According to GGA-PBEsol, monoclinic Ti3Nb2N5 (C2/m) has a DOS within ~0.4 eV of E_F of 0.422 states/eV per atom.